DFT results

Calculations on Ge2Al2Te5 (space group P-3m1) with LDA (remark: doubtful) yield a D(E) averaged from about 0.2 eV below to about 0.2 eV above E_F of 0.130 states/eV per atom.